Computed values

compound & symmetry & method & result \\
\hline
VRh6Sb & P4/mmm & r2SCAN meta-GGA & product of resistivity and electron mean free path along the least favourable axis 13.9 ×10⁻¹⁶ Ω m² \\
HfNbZn$_{6}$ & P4/mmm & r2SCAN meta-GGA & product of resistivity and electron mean free path along the least favourable axis 20.2 ×10⁻¹⁶ Ω m² \\
Zr$_{3}$Ru$_{2}$Zn & P4/mmm & r2SCAN meta-GGA & product of resistivity and electron mean free path along the least favourable axis 37.1 ×10⁻¹⁶ Ω m² \\
Sc$_{2}$MnPdC & P4/mmm & r2SCAN meta-GGA & product of resistivity and electron mean free path along the least favourable axis 20.3 ×10⁻¹⁶ Ω m² \\
CeNiSb$_{2}$ & P2$_{1}$/m & r2SCAN meta-GGA & product of resistivity and electron mean free path along the least favourable axis 53.1 ×10⁻¹⁶ Ω m² \\
Pd4SnSb & Pnma & r2SCAN meta-GGA & product of resistivity and electron mean free path along the least favourable axis 19.3 ×10⁻¹⁶ Ω m² \\
La$_{2}$MgIr$_{4}$Sb$_{3}$ & P$\bar{4}$m2 & r2SCAN meta-GGA & product of resistivity and electron mean free path along the least favourable axis 32.3 ×10⁻¹⁶ Ω m² \\
Pd$_{2}$Pt$_{4}$Cu$_{3}$ & P3m1 & r2SCAN meta-GGA & product of resistivity and electron mean free path along the least favourable axis 14.7 ×10⁻¹⁶ Ω m² \\
Y$_{3}$ScRh & C2/m & r2SCAN meta-GGA & product of resistivity and electron mean free path along the least favourable axis 36.3 ×10⁻¹⁶ Ω m²; current spin polarization 7 % \\
Ni$_{8}$Ga$_{2}$Sb & C2/m & r2SCAN meta-GGA & product of resistivity and electron mean free path along the least favourable axis 11.2 ×10⁻¹⁶ Ω m² \\
Sc$_{3}$NiAu$_{2}$Zn$_{3}$ & P$\bar{6}$2m & r2SCAN meta-GGA & product of resistivity and electron mean free path along the least favourable axis 15.9 ×10⁻¹⁶ Ω m² \\
ZnIn$_{2}$ & I4/mcm & r2SCAN meta-GGA & product of resistivity and electron mean free path along the least favourable axis 8.74 ×10⁻¹⁶ Ω m² \\
Na$_{3}$PaPu$_{2}$Se$_{6}$ & C2/m & r2SCAN+rVV10 & product of resistivity and electron mean free path along the least favourable axis 559 ×10⁻¹⁶ Ω m²; current spin polarization 100 % \\
Ti$_{2}$Ga$_{2}$Al & P4/m & r2SCAN meta-GGA & product of resistivity and electron mean free path along the least favourable axis 17.8 ×10⁻¹⁶ Ω m² \\
Mg6Pt2In & Immm & r2SCAN meta-GGA & product of resistivity and electron mean free path along the least favourable axis 18.3 ×10⁻¹⁶ Ω m² \\
Zr6PdZn & I4/mmm & r2SCAN meta-GGA & product of resistivity and electron mean free path along the least favourable axis 29.6 ×10⁻¹⁶ Ω m² \\
Ti$_{2}$MnPt$_{3}$ & P4/mmm & r2SCAN meta-GGA & product of resistivity and electron mean free path along the least favourable axis 22.8 ×10⁻¹⁶ Ω m²; current spin polarization 11 % \\
Y2Ir3Si4 & Cmce & r2SCAN meta-GGA & product of resistivity and electron mean free path along the least favourable axis 30.8 ×10⁻¹⁶ Ω m² \\
Ba$_{2}$Au$_{4}$In$_{2}$Ga & I4/mmm & r2SCAN meta-GGA & product of resistivity and electron mean free path along the least favourable axis 17.7 ×10⁻¹⁶ Ω m² \\
TiPt$_{2}$ & Cmcm & r2SCAN meta-GGA & product of resistivity and electron mean free path along the least favourable axis 19.4 ×10⁻¹⁶ Ω m² \\
Sr$_{2}$CaMg$_{9}$ & R$\bar{3}$m & r2SCAN meta-GGA & product of resistivity and electron mean free path along the least favourable axis 17.7 ×10⁻¹⁶ Ω m² \\
ScCu$_{2}$Au & Pmmn & r2SCAN meta-GGA & product of resistivity and electron mean free path along the least favourable axis 18.1 ×10⁻¹⁶ Ω m² \\
BaCa2Ga & Cmcm & r2SCAN meta-GGA & product of resistivity and electron mean free path along the least favourable axis 243 ×10⁻¹⁶ Ω m²; current spin polarization -23 % \\
Ti3Zn2Al2 & Cmmm & r2SCAN meta-GGA & product of resistivity and electron mean free path along the least favourable axis 55.9 ×10⁻¹⁶ Ω m² \\
Li$_{5}$Pd$_{6}$Sn & Cmmm & r2SCAN meta-GGA & product of resistivity and electron mean free path along the least favourable axis 17.6 ×10⁻¹⁶ Ω m² \\
Ag$_{5}$Zn$_{2}$In$_{2}$ & P$\bar{1}$ & r2SCAN meta-GGA & product of resistivity and electron mean free path along the least favourable axis 14.5 ×10⁻¹⁶ Ω m² \\
Y3Mg2Pd3 & P63/mcm & r2SCAN meta-GGA & product of resistivity and electron mean free path along the least favourable axis 23.6 ×10⁻¹⁶ Ω m² \\
YNiAl & Pbcm & r2SCAN meta-GGA & product of resistivity and electron mean free path along the least favourable axis 20.8 ×10⁻¹⁶ Ω m² \\
Pd$_{9}$PtBi$_{2}$ & P4/mmm & r2SCAN meta-GGA & product of resistivity and electron mean free path along the least favourable axis 26.0 ×10⁻¹⁶ Ω m² \\
Nb2CrRh9 & P4/mmm & r2SCAN meta-GGA & product of resistivity and electron mean free path along the least favourable axis 22.3 ×10⁻¹⁶ Ω m² \\
Mg₆AlBi & Amm2, no. 38 & r2SCAN meta-GGA & product of resistivity and electron mean free path along the least favourable axis 16.3 ×10⁻¹⁶ Ω m² \\
InHf$_{5}$S$_{8}$ & C2/m & r2SCAN meta-GGA & product of resistivity and electron mean free path along the least favourable axis 76.7 ×10⁻¹⁶ Ω m² \\